Calculated properties

compound	theory	remark	base-10 logarithm of the solute diffusivity D in cm²/s
dilute solid solution of antimony in iridium held at 800 °C and +0.5 GPa	PBEsol barriers and modes in the five-frequency model	positive pressure is hydrostatic tension	-21.60
Sb in Ag at 201 °C and +1 GPa	PBEsol barriers and modes in the five-frequency model	positive pressure is hydrostatic tension	-17.70